DFT results

crystal  symmetry  system  method  remark  result  lab value
ordered Al0.5In0.5CuO2  P-3m1, no. 164  biaxially strained by -0.8% in the (0001) plane  PBE+D3(BJ)  -  mean atomic volume 11.9 Å³ per atom  -
FNiPSn  P4/mmm, no. 123  at 4 GPa  DFT-PBEsol  -  net magnetic moment μ 0.18 μB/atom  -
Cu5W  P6322, no. 182  at 9 GPa  DFT-PBE  -  density of electronic states g(E) within roughly 0.4 eV on either side of the Fermi level 0.652 states/eV per atom  -
ordered AlP0.25As0.5Sb0.25  Pm, no. 6  uniaxial strain ∥ [001]: +0.8%  MACE-MPA-0 (machine-learned potential)  -  mean atomic volume 24.0 Å³ per atom  -
Al2GaP3  P3m1, no. 156  biaxially strained by -2.4% in the (0001) plane  GFN1-xTB (tight binding)  -  strain energy per atom 12.20 meV/atom; half-trace of the in-plane stress tensor (compression negative) -3.988 GPa  -
Al2LaO6Y  P-3m1, no. 164  -  DFT-PBE  -  mean atomic volume 12.9 Å³ per atom  -
FeMnSb  P-62m, no. 189  lattice fixed to that of MnFeAs  DFT (LDA)  -  density of electronic states g(E) within roughly 0.2 eV on either side of the Fermi level 0.638 states/eV per atom; near-E_F spin polarization -74.64 %; maximum local spin moment 2.875 μB  -
SeTeV  -  atomically thin sheet, uniaxially strained in-plane by +0.75%, normal to a shortest lattice vector  DFT-PBE  -  density of electronic states g(E) within roughly 0.2 eV on either side of the Fermi level 0.297 states/eV per atom; near-E_F spin polarization -18.93 %; maximum local spin moment 0.869 μB  -
Co2F8LuNa  I422, no. 97  -  PBE+U  -  mean atomic volume 12.3 Å³ per atom  -
H6LiNaSi  F-43m, no. 216  -  DFT-PBEsol  -  directionally averaged hole effective mass (harmonic mean) 0.652 mₑ  -
ordered CsPbCl1.5Br1.5  P-4m2, no. 115  at 2 GPa  DFT-PBEsol  -  effective mass of electrons 0.19 mₑ  -
Mg3SSe2  Cmc21, no. 36  biaxially strained by +0.5% in the (010) plane  PBE+D3(BJ)  -  directionally averaged hole effective mass (harmonic mean) 0.591 mₑ  -
AlAs6Ga2In3  P-4m2, no. 115  -  PET-OMAD-S+D3(BJ) (machine-learned potential)  -  c44 38.54 GPa  -
Cs2SnBr6 (cesium hexabromostannate)  Fm-3m, no. 225  -  DFT (LDA)  -  arithmetic mean of the Voigt and Reuss shear moduli 9.73 GPa; VRH Young's modulus 24.92 GPa; c11 27.45 GPa; c12 14.59 GPa; c44 12.85 GPa  -
Ba2HfTe4  I4/mmm  +2.4% biaxial strain in the (001) plane, other dimensions held  DFT-PBEsol  -  strain energy per atom 12.23 meV/atom; half-trace of the in-plane stress tensor (compression negative) 2.112 GPa  -
S4SnTi  -  atomically thin sheet  DFT-PBE  -  electron affinity 6.33 eV  -
MgHfO3 (magnesium hafnate)  C2/m, no. 12  -  DFT-PBE  -  static dielectric constant κ 10.3  -
rock-salt NaCl  Fm-3m  -1.5% uniaxial strain along [111]  DFT-PBEsol  -  static dielectric constant κ 5.8  unstrained NaCl (halite, Fm-3m): static permittivity = 5.9 (100 Hz to 10 MHz)
BiSb3Se4Te2  -  sheet, +0.8% biaxial strain in its plane  r2SCAN+rVV10  -  calculated band gap 1.00 eV  -
FeH6MgZn  F-43m, no. 216  -  GW (G0W0@PBE)  -  calculated band gap 2.77 eV  -
Se5TaTe3W3  Pm, no. 6  -  PBE+D3(BJ)  doubtful: the average over energy may be far from the value at the Fermi level itself, and can even change the other way  density of electronic states g(E) within roughly 0.4 eV on either side of the Fermi level 0.294 states/eV per atom  -
AsNb5P5Ta  Cm, no. 8  -  PET-MAD-S 1.6 (machine-learned potential)  -  bulk modulus B_0 166 GPa  -
HfZrAlN3  P3m1  -  DFT-PBE  -  mass per unit volume 8.586 g/cm3; mean nearest-neighbour distance 2.163 Å; a-axis lattice constant 3.120 Å; cell length c 7.769 Å; average distance from the Al site to its 6 nearest neighbors 2.124 Å  -
Ba3O5V  I4/mcm, no. 140  -  DFT (r2SCAN)  -  maximum local spin moment 0.930 μB  -